Computed values

4H-SiC (P63mc) with Al on 0.781% of the C sites (3.8×10²⁰ cm⁻³) (periodic array of neutral dopants, site beside 4 Si (quasi-cubic), at the undoped r2SCAN lattice, site symmetry 3m, no spin-orbit coupling) was studied in TASK on r2SCAN geometries (remark: not checked against measurements; another form is close in energy, and other methods may prefer it), where its dopant scattering potential for holes (rms matrix element times cell volume, between states 0.31 Å⁻¹ apart and 0.06 eV from the band edge) equals 73 eV Å³.